Simulation summary

When Fe6PdPt3Ni4 [#1] is calculated with HSE06 (remark: doubtful: it includes the strain energy of another functional's geometry), the enthalpy of mixing ΔH_mix from the C2/m end members Fe3Pt2Ni2 and Fe3Pd2Ni2 is -8.44 meV per atom.